Calculations on a CuAgTeO(100) slab [P4/nmm] (5.6 Å thick) with GGA-PBEsol (remark: doubtful) yield a D(E) averaged from about 0.2 eV below to about 0.2 eV above E_F of 0.645 states/eV per atom.
With HSE, we obtain for Ca3RhCu [Pmmn] (remark: doubtful) a D(E) averaged from about 0.2 eV below to about 0.2 eV above E_F of 0.461 states/eV per atom.